First-principles data

triclinic La1 O9 Sc3 Y2 [P1], Hf(Y) defect (site 1 of 2), site fraction 1/4; r²SCAN (remark: doubtful: the result may have an error that comes from the set-up or the analysis); ⟨dNN⟩ (dopant site, 7-fold coordination): 2.262 Å
Y6MoO12 [R-3], Ti substituting for Y, 1 in 12; HSE06 (remark: doubtful: a label or description may not fit the structure that was computed); ⟨dNN⟩ (dopant site, 7-fold coordination): 2.271 Å
y-Y2Si2O7, W(Y) defect, site fraction 1/8; HSE06 (remark: doubtful: a label or description may not fit the structure that was computed); ⟨dNN⟩ (dopant site, 7-fold coordination): 2.296 Å
monoclinic Al4 O7 Sr1 [C2/c], Mo(Sr) defect, site fraction 1/4; HSE06 (remark: doubtful: the result may have an error that comes from the set-up or the analysis); ⟨dNN⟩ (dopant site, 7-fold coordination): 2.650 Å
triclinic C3 N6 Y2 [P-1], Ir(Y) defect, site fraction 1/6; r²SCAN (remark: doubtful: the result may have an error that comes from the set-up or the analysis); ⟨dNN⟩ (dopant site, 7-fold coordination): 2.240 Å
orthorhombic Cd1 F7 Rb1 Zr1 [Cmcm], Al(Cd) defect, site fraction 1/4; r²SCAN (remark: doubtful: the result may have an error that comes from the set-up or the analysis); ⟨dNN⟩ (dopant site, 7-fold coordination): 1.992 Å
monoclinic La3 O9 Sc1 Y2 [Cm], Ti(Y) defect (site 2 of 2), site fraction 1/4; PBEsol (remark: doubtful: the result may have an error that comes from the set-up or the analysis); ⟨dNN⟩ (dopant site, 7-fold coordination): 2.365 Å
trigonal Mg6 Pd2 Zn1 [P-3m1], Ag(Mg) defect (next to 3 Mg, 3 Pd and 1 Zn), site fraction 1/24; r²SCAN (remark: doubtful: the cell, or its vacuum, may be too small for this result); ⟨dNN⟩ (dopant site, 7-fold coordination): 2.741 Å